DFT results

Calculations on C18H10BrFNNiS10 (P1) with r2SCAN+rVV10 yield a magnetic moment per atom of 0.0 μB per atom. Calculations on Na2BaNpF8 (I-4m2) with r2SCAN+U yield a magnetic moment per atom of 0.2 μB per atom. With r2SCAN+U, we obtain for BiCrWO6 (P4_2nm) a magnetic moment per atom of 0.0 μB per atom. With r2SCAN, we obtain for KCuRhF6 (Imma) a magnetic moment per atom of 0.0 μB per atom.